Relaxed structures from a DFT study of Si on Hf's site near the interface of amorphous HfO2 on amorphous In3GaZn2O8

They can include metastable forms and reference structures, such as a clean host or a free molecule. Learned potentials proposed many of the starting structures, and made any amorphous part.

A periodic cell (Ga10Hf39In30O160SiZn20, charge +2), relaxed in r2SCAN:
260
Lattice="11 0 0 0 11 0 0 0 26.6804" pbc="T T T"
O 7.921 0.899 0.004
O 4.367 5.703 0.325
In 1.729 9.218 0.269
O 5.052 0.005 0.537
O 3.485 8.232 0.722
Ga 0.849 4.06 0.751
O 10.507 5.365 0.911
In 9.633 1.815 0.958
Zn 5.008 1.877 1.085
O 0.403 7.758 1.13
O 7.005 5.303 1.421
Zn 6.911 7.389 1.439
O 7.423 9.6 1.468
O 8.854 7.317 1.569
In 9.627 9.367 1.783
O 0.574 2.597 1.927
O 0.699 10.19 1.909
In 1.867 0.936 2.007
O 1.94 5.038 1.989
In 4.831 9.494 1.964
Zn 7.185 0.423 2.131
In 3.653 6.486 2.094
In 8.879 5.247 2.343
O 3.549 2.151 2.436
Zn 5.906 4.124 2.433
Ga 0.731 6.437 2.421
O 9.197 0.381 2.47
O 6.413 2.275 2.481
O 9.127 3.185 2.778
O 5.383 7.601 2.753
O 3.119 10.398 2.956
Zn 3.016 3.79 3.317
O 2.115 7.324 3.305
O 4.592 5.015 3.475
O 5.797 10.722 3.497
O 10.488 5.917 3.671
In 1.522 9.231 3.715
Zn 4.242 0.846 3.837
Zn 7.703 2.408 3.947
O 10.243 9.083 3.885
In 10.977 3.38 3.984
O 7.866 5.643 4.24
O 0.666 1.276 4.256
In 9.92 0.123 4.506
In 5.743 6.597 4.655
In 9.218 7.385 4.676
O 1.831 3.958 4.804
O 7.255 8.101 4.926
O 7.988 0.712 4.957
In 6.622 9.971 5.307
O 3.48 1.377 5.476
O 9.778 3.683 5.649
O 7.029 3.122 5.673
O 3.827 6.961 5.686
Ga 8.086 4.665 5.838
O 1.828 9.354 5.765
In 1.515 1.183 6.22
In 2.583 5.32 6.189
O 4.724 9.767 6.325
O 6.262 5.504 6.366
O 10.624 0.082 6.519
O 9.893 7.976 6.547
Ga 3.337 8.524 6.529
Zn 5.479 3.637 6.846
Ga 4.237 0.466 6.902
In 7.618 1.463 6.959
Zn 0.298 9.222 6.987
O 7.412 10.404 7.212
O 5.54 1.649 7.408
O 8.78 5.372 7.427
O 3.804 4.276 7.476
O 1.008 5.587 7.477
In 10.564 4.028 7.654
O 2.715 0.366 7.913
O 0.827 2.298 7.915
Ga 9.115 7.111 7.928
O 9.05 2.377 8.091
Zn 6.356 6.11 8.168
O 2.797 8.166 8.26
In 10.3 0.643 8.564
O 7.502 7.624 8.732
O 6.286 4.132 8.773
O 0.462 9.831 8.868
Zn 1.436 6.807 8.975
In 6.993 9.744 9.104
Zn 2.125 1.986 9.338
O 10.368 7.086 9.286
Zn 5.391 1.396 9.421
In 4.283 4.537 9.544
In 2.597 9.854 9.53
O 4.957 10.466 9.597
O 7.255 1.27 9.709
In 7.977 3.437 9.732
O 10.025 4.305 9.755
O 5.257 6.499 9.821
O 9.018 10.089 9.758
O 3.96 2.516 9.884
O 2.637 5.753 10.208
Ga 10.476 8.867 10.271
O 10.407 1.247 10.538
O 1.25 8.093 10.716
O 2.295 0.521 10.769
Ga 9.76 5.963 10.765
O 7.955 5.316 11.048
In 6.995 7.144 10.968
O 1.637 3.042 11.15
In 3.796 7.239 11.162
O 6.62 9.187 11.207
In 8.488 0.63 11.253
O 9.131 7.713 11.358
In 10.58 3.122 11.504
O 3.512 9.214 11.551
Ga 5.1 10.221 11.565
O 8.463 2.787 11.767
Zn 0.737 0.474 11.875
In 3.529 2.029 11.939
O 4.052 4.179 12.062
In 2.018 4.9 12.062
O 10.858 5.281 12.134
O 5.407 0.987 12.238
O 10.784 9.782 12.155
O 5.48 6.784 12.579
In 1.332 8.402 12.8
Zn 7.928 4.299 12.87
O 2.672 6.729 13.121
O 8.162 10.814 13.122
O 10.734 1.683 13.162
In 9.154 8.765 13.155
Ga 4.972 5.133 13.314
O 2.491 1.158 13.588
O 5.095 9.972 13.658
O 6.32 4.015 13.863
O 1.29 4.063 13.878
O 10.751 7.538 13.912
Zn 5.798 8.176 13.94
O 8.858 5.487 14.018
Hf 6.29 0.53 14.236
Hf 10.843 5.562 14.347
O 7.646 8.173 14.342
Zn 9.607 0.687 14.366
Zn 3.286 10.488 14.353
Hf 1.099 2.225 14.658
O 2.123 8.895 14.74
O 4.221 5.333 15.004
O 5.038 1.893 15.102
Hf 3.103 7.045 15.345
O 0.284 0.309 15.419
O 8.044 0.86 15.367
O 10.219 3.515 15.413
Zn 8.063 6.613 15.402
O 4.873 8.022 15.653
Hf 5.714 3.88 15.849
O 1.436 6.009 15.828
O 5.907 10.747 16.159
O 2.25 2.394 16.26
O 10 5.95 16.338
O 3.011 10.772 16.305
O 6.746 5.505 16.39
Hf 1.149 9.956 16.606
O 7.129 2.739 16.661
Si 9.87 4.36 16.756
Hf 4.372 1.094 16.912
O 7.703 7.857 17.029
Hf 5.892 8.886 17.163
O 10.912 8.333 17.32
Hf 7.813 0.962 17.378
O 4.44 3.344 17.388
O 2.651 7.706 17.364
O 9.592 10.624 17.58
O 0.218 4.053 17.667
Hf 0.87 6.554 17.734
O 8.749 4.445 17.928
Hf 2.173 3.254 17.995
Hf 7.081 5.994 18.312
Hf 9.086 8.766 18.273
O 5.939 1.167 18.399
O 9.249 1.928 18.41
O 5.426 7.349 18.443
O 4.558 9.84 18.466
O 7.308 9.987 18.495
O 1.282 10.677 18.475
O 3.378 1.719 18.696
O 2.24 5.143 18.766
O 0.924 2.11 19.205
O 6.032 4.709 19.243
Hf 10.493 0.478 19.289
Hf 3.655 8.097 19.336
O 8.411 7.119 19.434
Hf 5.276 2.919 19.477
Hf 10.093 3.561 19.482
O 10.72 5.828 19.477
O 1.504 7.656 19.692
O 10.04 9.423 19.972
Hf 5.946 10.645 20.036
Hf 2.513 0.61 20.151
O 6.856 2.393 20.54
O 8.65 4.472 20.568
Hf 1.544 5.723 20.658
O 3.651 6.551 20.659
O 2.74 9.629 20.701
O 4.549 0.969 20.764
O 9.847 1.903 20.803
O 5.117 8.999 20.904
O 0.657 0.109 21.053
O 4.293 3.643 21.12
O 0.458 3.975 21.086
Hf 9.333 6.278 21.082
Hf 0.722 9.006 21.197
O 7.4 10.607 21.361
O 2.327 1.887 21.75
O 0.129 6.942 21.868
Hf 7.572 3.442 22.009
Hf 0.353 2.097 22.14
O 8.092 7.549 22.07
Hf 4.42 5.449 22.209
O 6.434 5.142 22.358
O 2.286 5.586 22.544
Hf 3.935 9.082 22.583
Hf 4.19 2.1 22.666
Hf 8.242 9.467 22.654
O 1.99 8.517 22.814
O 10.251 9.361 22.8
O 8.878 5.234 23.004
O 4.201 10.983 23.125
O 6.235 2.33 23.259
O 8.931 2.549 23.332
O 4.825 7.314 23.265
O 4.068 4.009 23.62
O 0.634 0.631 23.751
O 0.468 3.216 23.849
Hf 7.293 6.516 23.763
Hf 1.382 6.822 23.828
O 7.291 8.576 24.244
O 8.618 10.856 24.273
O 3.246 1.802 24.578
Hf 9.738 4.17 24.568
Hf 7.536 1.665 24.699
Hf 10.525 10.208 24.698
O 6.143 0.138 24.932
O 10.966 5.863 24.9
O 3.767 9.145 24.854
O 5.798 5.755 24.989
O 2.832 6.253 25.054
O 0.603 8.458 25.243
Hf 4.135 0.069 25.27
Hf 1.195 1.853 25.3
O 8.466 6.174 25.427
O 8.072 3.451 25.541
Hf 3.871 4.269 25.589
Hf 4.517 7.333 25.578
Hf 7.307 9.824 26.036
O 10.838 0.531 26.215
O 10.622 3.09 26.214
O 9.306 9.096 26.212
O 5.316 3.119 26.349
O 2.194 3.465 26.312
Zn 6.774 4.647 26.306
Hf 10.057 7.069 26.342
O 2.386 0.27 26.515
O 6.063 8.255 26.549

A periodic cell (Ga10Hf39In30O160SiZn20, charge +2), relaxed in r2SCAN:
260
Lattice="11 0 0 0 11 0 0 0 26.6804" pbc="T T T"
O 4.373 5.747 0.327
In 1.735 9.237 0.272
O 5.102 10.997 0.499
Ga 0.836 4.074 0.74
O 3.494 8.258 0.716
In 9.639 1.816 0.941
O 10.506 5.381 0.903
Zn 5.075 1.856 1.085
O 0.409 7.772 1.123
O 7.029 5.277 1.396
Zn 6.904 7.358 1.41
O 8.849 7.332 1.55
O 7.429 9.668 1.475
In 9.621 9.376 1.788
O 0.584 2.595 1.902
O 0.7 10.206 1.902
In 1.892 0.945 1.957
O 1.944 5.05 1.971
In 4.871 9.5 1.951
In 3.659 6.506 2.103
Zn 7.222 0.409 2.304
In 8.89 5.258 2.345
O 3.575 2.148 2.42
Zn 5.917 4.112 2.412
Ga 0.737 6.448 2.412
O 9.231 0.399 2.472
O 6.441 2.266 2.498
O 9.152 3.194 2.774
O 5.401 7.601 2.752
O 3.129 10.4 2.92
Zn 3.027 3.795 3.282
O 2.119 7.339 3.296
O 4.608 5.013 3.452
O 5.775 10.701 3.544
O 10.496 5.932 3.666
In 1.534 9.249 3.708
Zn 4.221 0.843 3.84
O 10.25 9.079 3.89
Zn 7.744 2.443 3.962
In 10.993 3.36 3.989
O 7.88 5.619 4.249
O 0.67 1.268 4.281
In 9.931 0.114 4.516
In 5.758 6.568 4.655
In 9.232 7.375 4.689
O 1.849 3.962 4.77
O 7.99 0.692 4.935
O 7.268 8.077 4.925
In 6.619 9.936 5.327
O 3.469 1.325 5.496
O 7.042 3.1 5.685
O 9.788 3.654 5.654
O 3.827 6.918 5.679
O 1.837 9.327 5.769
Ga 8.095 4.645 5.856
In 1.514 1.109 6.244
In 2.584 5.28 6.197
O 6.279 5.48 6.369
O 4.735 9.707 6.358
O 10.624 0.017 6.533
Ga 3.336 8.472 6.534
O 9.908 7.904 6.579
Ga 4.241 0.412 6.911
In 7.627 1.434 6.945
Zn 5.487 3.6 6.864
Zn 0.31 9.16 7
O 7.446 10.369 7.209
O 5.551 1.595 7.398
O 3.808 4.243 7.484
O 8.787 5.296 7.471
O 1.013 5.508 7.501
In 10.564 3.956 7.684
O 2.725 0.294 7.929
O 0.826 2.224 7.941
Ga 9.135 7.031 7.961
O 9.058 2.317 8.102
Zn 6.342 6.042 8.183
O 2.79 8.088 8.263
In 10.286 0.567 8.577
O 7.507 7.551 8.74
O 6.282 4.073 8.803
O 0.471 9.759 8.892
Zn 1.447 6.705 9.008
In 7.006 9.671 9.085
O 10.382 7.001 9.329
Zn 5.407 1.341 9.401
Zn 2.118 1.906 9.354
In 2.621 9.778 9.54
In 4.25 4.48 9.554
O 4.987 10.406 9.592
O 7.267 1.233 9.731
In 7.987 3.366 9.763
O 10.046 4.214 9.81
O 5.224 6.438 9.829
O 9.024 10.012 9.753
O 3.958 2.45 9.868
O 2.595 5.639 10.292
Ga 10.476 8.782 10.276
O 10.392 1.171 10.555
O 1.295 8.022 10.735
O 2.297 0.443 10.774
Ga 9.778 5.856 10.829
In 6.987 7.066 10.946
O 7.948 5.235 11.067
In 3.744 7.17 11.171
O 6.668 9.115 11.193
In 8.475 0.545 11.265
O 1.649 2.942 11.256
O 9.127 7.609 11.379
Ga 5.155 10.141 11.55
In 10.587 3.014 11.588
O 3.569 9.155 11.568
Zn 0.709 0.331 11.816
O 8.476 2.706 11.831
In 3.562 1.945 11.902
O 4.021 4.09 12.109
O 5.448 0.918 12.239
In 1.972 4.781 12.213
O 10.82 5.149 12.248
O 10.753 9.656 12.156
O 5.482 6.741 12.575
In 1.239 8.226 12.818
Zn 7.948 4.255 12.885
O 2.679 6.627 13.148
O 8.168 10.73 13.122
O 10.825 1.516 13.206
In 9.118 8.643 13.178
Ga 4.984 5.089 13.275
O 2.682 1.02 13.601
O 5.207 9.896 13.668
O 6.328 3.997 13.858
O 10.699 7.368 13.948
O 8.767 5.533 14.03
Zn 5.836 8.07 13.973
O 1.155 3.85 14.055
Hf 6.356 0.487 14.201
Zn 3.395 10.29 14.294
Zn 9.685 0.517 14.401
O 7.649 8.193 14.468
Hf 1.282 1.915 14.649
Hf 10.707 5.329 14.614
O 2.135 8.809 14.664
O 4.241 5.291 14.99
O 5.193 1.917 15.191
O 8.084 0.802 15.348
Hf 3.065 6.999 15.312
O 0.377 0.151 15.486
O 9.811 3.582 15.547
Zn 8.169 6.673 15.545
O 4.82 7.997 15.654
Hf 5.693 3.962 15.825
O 1.452 5.928 15.822
O 3.133 10.684 16.23
O 5.99 10.759 16.193
O 2.418 2.302 16.264
O 6.722 5.56 16.422
O 9.985 6.272 16.37
O 7.359 2.918 16.612
Hf 1.349 9.765 16.671
Hf 4.298 1.155 16.891
Si 8.888 3.474 16.863
O 7.619 7.929 17.111
Hf 5.795 8.906 17.167
Hf 7.683 0.819 17.278
O 2.465 7.886 17.254
O 4.486 3.465 17.386
O 10.833 8.421 17.397
O 0.364 4.22 17.636
Hf 0.704 6.482 17.66
O 9.408 10.761 17.712
O 9.346 2.242 17.927
Hf 2.188 3.393 17.913
O 8.755 4.705 17.933
O 5.915 1.268 18.316
Hf 7.038 6.092 18.348
Hf 9.044 8.813 18.347
O 5.32 7.39 18.457
O 4.495 9.916 18.479
O 7.207 10.014 18.528
O 1.321 10.707 18.458
O 3.392 1.838 18.7
O 2.305 5.287 18.758
O 0.949 2.194 19.094
Hf 10.548 0.588 19.205
O 6.052 4.766 19.296
Hf 10.254 3.766 19.363
Hf 3.615 8.191 19.398
Hf 5.251 2.982 19.468
O 10.733 5.904 19.494
O 8.392 7.183 19.48
O 1.515 7.76 19.743
O 10.043 9.518 19.98
Hf 5.915 10.708 20.048
Hf 2.518 0.713 20.144
O 6.871 2.412 20.461
O 8.721 4.514 20.542
O 9.844 1.998 20.552
Hf 1.587 5.829 20.655
O 3.66 6.642 20.707
O 2.723 9.745 20.746
O 4.539 1.059 20.754
O 5.08 9.055 20.889
O 0.622 0.22 20.996
O 0.505 4.029 21.035
O 4.3 3.707 21.13
Hf 9.335 6.323 21.125
Hf 0.711 9.091 21.208
O 7.346 10.645 21.388
O 2.289 1.956 21.752
Hf 7.577 3.489 21.923
O 0.135 6.993 21.873
Hf 0.274 2.155 22.081
O 8.075 7.592 22.078
Hf 4.435 5.5 22.24
O 6.451 5.187 22.343
O 2.293 5.633 22.547
Hf 3.927 9.131 22.607
Hf 4.177 2.162 22.666
Hf 8.232 9.505 22.659
O 1.989 8.568 22.824
O 10.251 9.394 22.789
O 8.893 5.298 22.988
O 4.199 0.036 23.112
O 6.248 2.362 23.182
O 8.997 2.577 23.18
O 4.854 7.367 23.269
O 4.082 4.052 23.636
O 0.597 0.683 23.705
O 0.48 3.262 23.798
Hf 7.286 6.566 23.776
Hf 1.383 6.867 23.835
O 8.645 10.899 24.229
O 7.297 8.629 24.254
Hf 9.762 4.21 24.519
Hf 7.568 1.679 24.607
O 3.241 1.84 24.567
Hf 10.533 10.24 24.692
O 3.785 9.19 24.845
O 6.157 0.196 24.894
O 10.966 5.896 24.896
O 5.795 5.788 24.989
O 2.839 6.303 25.051
O 0.605 8.491 25.239
Hf 4.148 0.114 25.259
Hf 1.194 1.895 25.252
O 8.049 3.499 25.381
O 8.462 6.216 25.421
Hf 3.869 4.314 25.61
Hf 4.528 7.376 25.59
Hf 7.3 9.902 26.07
O 10.876 0.558 26.193
O 10.602 3.115 26.176
O 9.302 9.143 26.208
O 2.176 3.505 26.282
Zn 6.787 4.641 26.276
Hf 10.046 7.102 26.346
O 5.299 3.159 26.385
O 2.408 0.293 26.502
O 7.963 0.967 26.592
O 6.073 8.292 26.56

A periodic cell (Ga10Hf39In30O160SiZn20, charge +2), relaxed in r2SCAN:
260
Lattice="11 0 0 0 11 0 0 0 26.6804" pbc="T T T"
O 4.355 5.741 0.297
In 1.727 9.243 0.262
O 5.065 0.015 0.504
Ga 0.823 4.077 0.746
O 3.488 8.26 0.699
In 9.617 1.823 0.946
O 10.494 5.384 0.895
Zn 5.045 1.879 1.084
O 0.405 7.768 1.106
O 7.009 5.294 1.405
Zn 6.896 7.384 1.415
O 8.843 7.33 1.533
O 7.42 9.652 1.457
In 9.612 9.377 1.785
O 0.569 2.6 1.909
In 4.854 9.507 1.948
O 0.695 10.201 1.902
In 1.876 0.948 1.973
O 1.935 5.051 1.977
In 3.66 6.503 2.084
Zn 7.203 0.416 2.242
In 8.88 5.261 2.34
O 3.56 2.157 2.425
Zn 5.925 4.117 2.439
Ga 0.733 6.456 2.408
O 9.214 0.396 2.476
O 6.426 2.27 2.501
O 9.135 3.196 2.781
O 5.389 7.608 2.75
O 3.123 10.409 2.929
Zn 3.019 3.805 3.291
O 2.122 7.345 3.279
O 4.602 5.021 3.455
O 5.785 10.707 3.532
O 10.491 5.935 3.66
In 1.534 9.248 3.712
Zn 4.234 0.852 3.834
O 10.248 9.078 3.89
Zn 7.731 2.42 3.971
In 10.987 3.368 3.99
O 0.679 1.266 4.27
O 7.877 5.617 4.253
In 9.933 0.116 4.516
In 5.757 6.57 4.663
In 9.23 7.375 4.697
O 1.849 3.949 4.792
O 7.266 8.082 4.921
O 7.998 0.691 4.966
In 6.629 9.946 5.328
O 3.494 1.343 5.496
O 7.048 3.094 5.702
O 9.792 3.645 5.661
O 3.832 6.906 5.688
O 1.846 9.307 5.772
Ga 8.101 4.642 5.861
In 1.532 1.141 6.233
In 2.605 5.258 6.223
O 4.738 9.715 6.346
O 6.293 5.486 6.387
O 10.648 0.033 6.531
Ga 3.351 8.466 6.537
O 9.906 7.917 6.582
Ga 4.262 0.423 6.909
Zn 5.51 3.601 6.892
In 7.639 1.434 6.98
Zn 0.316 9.168 6.993
O 7.432 10.367 7.234
O 5.564 1.597 7.442
O 3.834 4.237 7.521
O 8.811 5.304 7.464
O 1.03 5.496 7.517
In 10.563 3.959 7.699
O 2.741 0.306 7.919
O 0.85 2.242 7.942
Ga 9.16 7.032 7.972
O 9.069 2.324 8.135
Zn 6.371 6.053 8.201
O 2.834 8.08 8.278
In 10.317 0.575 8.578
O 6.332 4.091 8.848
O 7.546 7.533 8.786
O 0.496 9.754 8.884
Zn 1.471 6.699 9.011
In 7.03 9.643 9.113
Zn 2.165 1.908 9.335
O 10.421 6.997 9.325
Zn 5.42 1.308 9.448
In 2.642 9.787 9.526
In 4.299 4.466 9.59
O 4.995 10.373 9.619
O 7.28 1.254 9.798
In 7.997 3.361 9.84
O 10.033 4.244 9.843
O 9.05 10.027 9.754
O 3.984 2.445 9.911
O 5.268 6.43 9.852
O 2.627 5.621 10.312
Ga 10.514 8.786 10.274
O 10.436 1.191 10.542
O 2.321 0.453 10.749
O 1.338 7.999 10.733
Ga 9.809 5.895 10.856
In 7.01 7.048 11.041
In 3.751 7.187 11.128
O 6.681 9.1 11.213
In 8.542 0.54 11.283
O 1.665 2.963 11.274
O 8.018 5.248 11.279
O 9.179 7.655 11.355
In 10.616 3.028 11.59
O 3.541 9.154 11.606
Ga 5.157 10.112 11.584
Zn 0.771 0.369 11.845
O 8.524 2.686 11.887
In 3.555 1.926 11.954
O 10.816 9.679 12.111
O 4.059 4.066 12.158
In 2.012 4.778 12.23
O 5.427 0.887 12.258
O 10.793 5.185 12.318
O 5.387 6.782 12.563
In 1.358 8.339 12.81
Zn 8.184 4.208 13.048
In 9.158 8.73 13.148
O 8.177 10.695 13.13
O 10.814 1.495 13.159
Ga 5.035 5.106 13.272
O 2.588 6.588 13.253
O 2.589 1.007 13.599
O 5.231 9.836 13.671
O 6.503 4.205 13.859
O 10.748 7.468 13.909
Zn 5.925 8.038 14.022
O 1.163 3.917 14.1
O 7.76 7.591 14.092
Hf 6.34 0.449 14.216
Zn 3.405 10.359 14.325
Zn 9.664 0.674 14.536
Hf 0.008 5.608 14.601
Hf 1.135 1.966 14.716
O 2.244 8.793 14.694
O 9.261 4.557 14.895
O 4.344 5.298 15.005
O 5.302 2.006 15.108
Hf 3.181 7.008 15.345
O 8.012 0.544 15.414
O 0.435 10.999 15.379
O 10.18 2.323 15.666
Zn 8.294 6.676 15.677
O 4.907 8.005 15.691
Hf 5.886 3.991 15.81
O 1.557 5.95 15.942
O 5.801 10.785 16.141
O 2.474 2.368 16.181
O 3.13 10.774 16.265
O 7.725 2.959 16.381
Si 9.354 3.609 16.357
O 6.768 5.648 16.447
O 10.103 6.379 16.384
Hf 1.385 9.84 16.671
Hf 4.337 1.284 16.815
O 7.624 8.079 17.019
Hf 5.791 9.032 17.195
O 4.677 3.436 17.317
O 0.021 3.898 17.25
O 2.549 7.919 17.32
Hf 7.804 0.969 17.352
O 10.879 8.502 17.435
O 8.842 4.605 17.678
Hf 0.732 6.657 17.723
O 9.473 10.751 17.653
Hf 1.953 3.334 17.83
O 5.931 1.329 18.263
Hf 9.032 8.874 18.307
O 9.154 2.068 18.377
Hf 6.951 6.174 18.359
O 5.342 7.447 18.474
O 4.493 9.952 18.536
O 7.224 10.106 18.536
O 1.283 10.791 18.465
O 3.314 1.941 18.646
O 2.096 5.15 18.683
O 0.821 2.242 19.109
Hf 10.447 0.594 19.276
Hf 10.077 3.691 19.322
O 6.047 4.784 19.277
Hf 5.205 3.009 19.425
O 10.676 5.853 19.385
O 8.384 7.2 19.417
Hf 3.586 8.216 19.39
O 1.461 7.725 19.687
O 9.984 9.539 19.998
Hf 2.483 0.723 20.087
Hf 5.909 10.761 20.061
O 8.595 4.522 20.438
O 6.784 2.385 20.481
Hf 1.514 5.775 20.631
O 3.608 6.586 20.605
O 4.482 1.074 20.701
O 9.798 2.011 20.733
O 2.687 9.733 20.707
O 5.071 9.088 20.911
O 0.622 0.223 21.011
O 0.385 4.066 21.036
O 4.264 3.725 21.1
Hf 9.305 6.296 21.067
Hf 0.677 9.097 21.195
O 7.33 10.657 21.413
O 2.275 1.99 21.701
O 0.098 6.985 21.804
Hf 7.563 3.453 21.916
O 8.078 7.576 22.041
Hf 0.287 2.186 22.106
Hf 4.405 5.508 22.189
O 6.426 5.169 22.323
O 2.26 5.636 22.509
Hf 4.147 2.183 22.639
Hf 3.901 9.157 22.597
Hf 8.223 9.492 22.65
O 1.961 8.564 22.792
O 10.245 9.392 22.787
O 8.878 5.254 22.928
O 4.166 0.068 23.096
O 6.216 2.373 23.192
O 4.795 7.368 23.233
O 8.93 2.582 23.26
O 4.053 4.075 23.603
O 0.59 0.692 23.719
Hf 7.286 6.537 23.739
O 0.448 3.281 23.823
Hf 1.37 6.864 23.816
O 7.285 8.596 24.23
O 8.615 10.883 24.242
Hf 9.709 4.223 24.543
Hf 7.53 1.694 24.633
O 3.222 1.872 24.558
Hf 10.516 10.247 24.691
O 3.775 9.208 24.828
O 6.134 0.18 24.892
O 10.957 5.903 24.878
O 5.791 5.805 24.967
O 2.82 6.307 25.029
O 0.598 8.499 25.228
Hf 4.128 0.137 25.251
Hf 1.167 1.902 25.266
O 8.479 6.172 25.374
O 8.021 3.495 25.452
Hf 3.842 4.306 25.58
Hf 4.516 7.38 25.561
Hf 7.293 9.885 26.046
O 10.845 0.558 26.201
O 10.58 3.117 26.188
O 9.291 9.127 26.195
O 2.157 3.514 26.284
Zn 6.738 4.659 26.288
Hf 10.044 7.103 26.333
O 5.275 3.149 26.352
O 2.385 0.307 26.495
O 6.059 8.288 26.542
O 7.932 0.949 26.616
